- Mg4In5Bi2 [P-1]: r²SCAN E_f -0.06 eV per atom
- manganese ditelluride [R-3m]: r2SCAN+rVV10 wavelength at the reflectance minimum 580 nm, dip reflectivity R_dip 43 %
- SmPdCd [P-62m]: r²SCAN σ_abs/V for a small spherical nanoparticle in water at λ = 400–700 nm 21 μm²/μm³, σ_abs/V for a small spherical nanoparticle in water at λ = 700–1350 nm 6.4 μm²/μm³
- YBi2F11 [Ibam]: r²SCAN ε2^inter(3 eV) 0.64, ε2^inter(5 eV) 0.75
- Y3IrPd2In3 [P-62m]: r²SCAN mean Bader charge on yttrium atoms 1.69 e, mean Bader charge on iridium atoms -1.72 e, mean Bader charge on palladium atoms -1.59 e, mean Bader charge on indium atoms -0.06 e
- K2Sc2Sb2S [I4/mmm], 121Sb Mössbauer spectroscopy: r2SCAN+rVV10 Sb isomer shift δ (vs. InSb) 0.95 mm/s, antimony nuclear quadrupole coupling e²Qq 1.47 mm/s, principal component of the electric field gradient at the antimony site -3.34 ×10²¹ V/m², EFG asymmetry parameter η at the Sb site 0.00
- Ba4Y2Fe2O11 [Pmc21]: r2SCAN+U NV (300 K) 1e+20 cm⁻³, splitting between the top valence band and the next same-spin band 0.12 eV, depth of the opposite-spin valence-band top below the VBM 0.31 eV
- Pd8Si2Te [C2/m]: r²SCAN L* (CIELAB colour) 79, CIELAB a* 1, CIELAB b* 4, chroma (C*ab) 4